## *HCOOH → *CHOH + *O on C2H5*-precovered Ru(0001), 4.9 C2H5* nm⁻², slab cell with a surface area of 1.02 nm²
harmonic transition-state theory on rev-vdW-DF2 results
remark: this method missed its lab check on clean surfaces' barriers; the layer rearranges into a higher form than its reference, and a lower one may exist; an adsorbed state may be short-lived; the layer has a lower arrangement that the search missed; the barrier may be too high, as the path starts above the reactants' lowest state; the search may have missed a lower arrangement of the layer
log10 of the backward rate constant in s⁻¹ (300 °C, per site at unit coverages): -0.9